At the GGA-PBE level, quartz-type GeO2 shows a minimum optical phonon frequency ω_min at the Γ point (imaginary modes negative) of 110.5 1/cm.